DFT results

According to r²SCAN+D3(BJ), CsLiSnBr4Cl2 (space group No. 5) has an energy of mixing ΔE_mix (reference states: CsLiSnCl6 and CsLiSnBr6, both in space group P312) of -1.529 meV atom⁻¹.